DFT results

| crystal | space group | case | method | density of states within about 0.4 eV of the Fermi energy [states/eV per atom] |
|---|---|---|---|---|
| Au3In4 | C2/m | Va_{In}^{0} center (10-fold site), 28-atom supercell | DFT-PBEsol | 0.370 |